Simulation summary

formula; space group; system; method; V/N [Å³ per atom]
Sn5ZnSe6; R3, #146; -; PET-MAD-S 1.6 (machine-learned potential); 32.0
Cd2Zn3S3Se2; R3m; +0.8% biaxial strain in the (0001) plane; Stillinger-Weber (force field); 23.3